Computed values

amorphous phase of Si₂N₂O, reaction Si-N + HCl → Si-Cl + H-N of one molecule with one Si-N bond, at one 1.87 Å bond picked for a low product, with the attacked Si bonded to 1 O and 3 N, and the leaving N to 3 Si at angles of 89° and 153° to the bond, before the molecule comes; r²SCAN+rVV10 (remark: a learned potential made the glass); net atomic charge on the attacked Si (Bader): 3.10 e; QTAIM charge of the leaving N atom: -2.27 e
amorphous Si4O5N2, reaction Si-N + HCl → Si-Cl + H-N of one molecule with one Si-N bond, at one 1.84 Å bond picked for a low product, with the attacked Si bonded to 3 O and 1 N, and the leaving N to 3 Si at angles of 110° and 142° to the bond, at the transition state; r²SCAN+rVV10 (remark: a learned potential made the glass); net atomic charge on the attacked Si (Bader): 3.15 e; QTAIM charge of the leaving N atom: -2.21 e; Bader charge on the Cl atom of the molecule: -0.38 e; q_Bader(transferred H): 0.34 e
amorphous silicon oxycarbide with 9% C and no H (modelled as Si42C10O64), reaction Si-C + HBr → Si-Br + H-C of one molecule with one Si-C bond, at one 1.97 Å bond picked for a low transition state, with the attacked Si bonded to 2 O and 2 C, and the leaving C to 4 Si at angles of 84°, 104° and 129° to the bond, before the molecule comes; r²SCAN+rVV10 (remark: the glass is a bond-switching model); net atomic charge on the attacked Si (Bader): 3.02 e; QTAIM charge of the leaving C atom: -2.68 e
amorphous phase of La₂Si₂O₇, reaction Si-O + CH3OH → Si-OCH3 + H-O of one molecule with one Si-O bond, precursor state, intact molecule beside a representative 1.66 Å bond in a 118° Si–O–Si bridge, target Si bound to 4 O, departing O to 2 Si; r²SCAN+rVV10 (remark: a learned potential made the glass; other bonds change too); net atomic charge on the attacked Si (Bader): 3.22 e; QTAIM charge of the leaving O atom: -1.64 e; Bader charge on the O atom of the molecule: -1.20 e; q_Bader(transferred H): 0.62 e
Si₄₀O₄₀N₁₈C₁₀H₁₄ model of amorphous SiOCN with 11 at.% hydrogen, reaction Si-N + CH3OH → Si-OCH3 + H-N of one molecule with one Si-N bond, at one 1.78 Å bond picked as typical, with the attacked Si bonded to 1 O, 2 N and 1 C, and the leaving N to 3 Si at angles of 109° and 126° to the bond, at the transition state; r²SCAN+rVV10 (remark: the glass is a bond-switching model; the attacked bond doesn't fully break; a higher saddle may lie on the way); net atomic charge on the attacked Si (Bader): 3.07 e; QTAIM charge of the leaving N atom: -2.14 e; Bader charge on the O atom of the molecule: -1.32 e; q_Bader(transferred H): 0.55 e
amorphous ZrSiO4, reaction Si-O + H2 → Si-H + H-O of one molecule with one Si-O bond, at one 1.64 Å bond picked as typical, with the attacked Si bonded to 4 O, and the leaving O to 2 Si at an angle of 120° to the bond, at the transition state; r²SCAN+rVV10 (remark: a learned potential made the glass; other bonds change too; the highest of 2 saddles); net atomic charge on the attacked Si (Bader): 3.19 e; QTAIM charge of the leaving O atom: -1.53 e; q_Bader(attacking H of the molecule): -0.60 e; q_Bader(transferred H): 0.56 e
a-SiC:H with 42 at.% H (modeled as Si₄₀C₄₄H₆₀), reaction Si-Si + H2S → Si-SH + H-Si of one molecule with one Si-Si bond, at one 2.4 Å bond picked for a low transition state, with the attacked Si bonded to 3 C and 1 Si, and the leaving Si to 3 C and 1 Si at angles of 96°, 101° and 118° to the bond, before the molecule comes; r²SCAN+rVV10 (remark: the glass is a bond-switching model); net atomic charge on the attacked Si (Bader): 2.12 e; QTAIM charge of the leaving Si atom: 2.00 e
amorphous Si₄₀O₇₀ cell representing SiOₓ at x = 1.75, reaction Si-O + H2 → Si-H + H-O of one molecule with one Si-O bond, at one 1.65 Å bond picked for a low transition state, with the attacked Si bonded to 2 O and 2 Si, and the leaving O to 2 Si at an angle of 146° to the bond, with the molecule beside it, before it reacts; r²SCAN+rVV10 (remark: the glass is a bond-switching model); net atomic charge on the attacked Si (Bader): 1.90 e; QTAIM charge of the leaving O atom: -1.63 e; q_Bader(attacking H of the molecule): -0.01 e; q_Bader(transferred H): 0.01 e
hydrogenated amorphous silicon, with 10% H (modelled as H12Si108), reaction Si-H + H2S → Si-SH + H2 of one molecule with one Si-H bond, at one 1.5 Å bond picked for a low product, with the attacked Si bonded to 1 H and 3 Si, and the leaving H to 1 Si, before the molecule comes; r²SCAN+rVV10 (remark: a learned potential made the glass); net atomic charge on the attacked Si (Bader): 0.71 e; QTAIM charge of the leaving H atom: -0.63 e
organosilicate glass (SiCOH) with one methyl group to each Si (modelled as Si22C22O33H66), reaction Si-O + CH3OH → Si-OCH3 + H-O of one molecule with one Si-O bond, at one 1.63 Å bond picked for a low transition state, with the attacked Si bonded to 3 O and 1 C, and the leaving O to 2 Si at an angle of 132° to the bond, with the molecule beside it, before it reacts; r²SCAN+rVV10 (remark: the glass is a bond-switching model); net atomic charge on the attacked Si (Bader): 3.15 e; QTAIM charge of the leaving O atom: -1.63 e; Bader charge on the O atom of the molecule: -1.20 e; q_Bader(transferred H): 0.64 e
OSG (SiCOH) with a Si-CH₂-Si to Si-O-Si ratio of 1:3 (Si₃₂C₁₆O₄₈H₃₂ cell), reaction Si-C + H2S → Si-SH + H-C of one molecule with one Si-C bond, initial state with the molecule beside one typical 1.85 Å bond, which joins the target Si (neighbors: 2 O, 2 C) to the leaving C (neighbors: 2 H, 2 Si, angles to this bond 110°, 110° and 111°); r²SCAN+rVV10 (remark: the glass is a bond-switching model); net atomic charge on the attacked Si (Bader): 3.03 e; QTAIM charge of the leaving C atom: -1.45 e; Bader charge on the S atom of the molecule: 0.04 e; q_Bader(transferred H): -0.01 e
a-SiO₂ (normal density, bond-switching model), reaction Si-O + HBr → Si-Br + H-O of one molecule with one Si-O bond, at one 1.63 Å Si–O bond picked for a low product, with the attacked Si bonded to 4 O, and the leaving O to 2 Si at 133° to the bond, with the molecule next to it before reaction; r²SCAN+rVV10 (remark: the glass is a bond-switching model); net atomic charge on the attacked Si (Bader): 3.26 e; QTAIM charge of the leaving O atom: -1.62 e; Bader charge on the Br atom of the molecule: -0.18 e; q_Bader(transferred H): 0.18 e
Si₂₈B₂₄N₅₄C₈H₁₀ model of amorphous SiBCN with 8 at.% hydrogen, reaction Si-C + CH3OH → Si-OCH3 + H-C of one molecule with one Si-C bond, initial state with the molecule beside one typical 1.9 Å bond, which joins the target Si (neighbors: 3 N, 1 C) to the leaving C (neighbors: 2 B, 2 Si, angles to this bond 99°, 107° and 119°); r²SCAN+rVV10 (remark: the glass is a bond-switching model; other bonds change too); net atomic charge on the attacked Si (Bader): 3.00 e; QTAIM charge of the leaving C atom: -2.74 e; Bader charge on the O atom of the molecule: -1.33 e; q_Bader(transferred H): 0.61 e
porous organosilicate glass (SiCOH) with two methyl groups to three Si (modelled as Si27C18O45H54), reaction Si-O + H2S → Si-SH + H-O of one molecule with one Si-O bond, at one 1.61 Å bond picked as typical, with the attacked Si bonded to 4 O, and the leaving O to 2 Si at an angle of 149° to the bond, with the molecule beside it, before it reacts; r²SCAN+rVV10 (remark: the glass is a bond-switching model); net atomic charge on the attacked Si (Bader): 3.26 e; QTAIM charge of the leaving O atom: -1.65 e; Bader charge on the S atom of the molecule: 0.04 e; q_Bader(transferred H): -0.02 e
silicon-rich hydrogenated amorphous silicon nitride (SiN:H) with 13% H (modelled as Si52N56H16), reaction Si-H + H2 → Si-H + H2 of one molecule with one Si-H bond, at one 1.5 Å bond picked for a low transition state, with the attacked Si bonded to 1 H, 1 N and 2 Si, and the leaving H to 1 Si, in the product; r²SCAN+rVV10 (remark: the glass is a bond-switching model; the search may have missed a lower form); net atomic charge on the attacked Si (Bader): 1.44 e; q_Bader(attacking H of the molecule): -0.65 e
amorphous phase of Zn₂SiO₄, reaction Si-O + H2 → Si-H + H-O of one molecule with one Si-O bond, one Si–O site (1.62 Å) chosen for a low transition state, Si attacked and bonded to 4 O, O leaving and bonded to 1 Si and 2 Zn at 120° and 141° to the bond, measured in the product; r²SCAN+rVV10 (remark: a learned potential made the glass; other bonds change too; reducing the cations instead may be far more favourable; the attacked bond doesn't fully break); net atomic charge on the attacked Si (Bader): 3.16 e; QTAIM charge of the leaving O atom: -1.43 e; q_Bader(attacking H of the molecule): -0.63 e; q_Bader(transferred H): 0.66 e
amorphous Si₃₀B₈O₇₂ (borosilicate glass, 4 B : 15 Si), reaction Si-O + H2 → Si-H + H-O of one molecule with one Si-O bond, TS structure for a 1.62 Å scissile bond chosen as representative, where the attacked silicon has 4 O ligands and the leaving oxygen binds 2 Si at 136° to the bond; r²SCAN+rVV10 (remark: the glass is a bond-switching model); net atomic charge on the attacked Si (Bader): 3.23 e; QTAIM charge of the leaving O atom: -1.55 e; q_Bader(attacking H of the molecule): -0.61 e; q_Bader(transferred H): 0.60 e
amorphous phase of Y₂Si₂O₇, reaction Si-O + HF → Si-F + H-O of one molecule with one Si-O bond, at one 1.57 Å bond picked for a low transition state, with the attacked Si bonded to 4 O, and the leaving O to 1 Si and 2 Y at angles of 125° and 140° to the bond, before the molecule comes; r²SCAN+rVV10 (remark: a learned potential made the glass); net atomic charge on the attacked Si (Bader): 3.24 e; QTAIM charge of the leaving O atom: -1.56 e
amorphous Si₄₄O₆₆ cell representing SiOₓ at x = 1.5, reaction Si-O + NH3 → Si-NH2 + H-O of one molecule with one Si-O bond, at one 1.63 Å bond picked for a low transition state, with the attacked Si bonded to 3 O and 1 Si, and the leaving O to 2 Si at an angle of 157° to the bond, with the molecule beside it, before it reacts; r²SCAN+rVV10 (remark: the glass is a bond-switching model); net atomic charge on the attacked Si (Bader): 2.63 e; QTAIM charge of the leaving O atom: -1.64 e; Bader charge on the N atom of the molecule: -1.19 e; q_Bader(transferred H): 0.41 e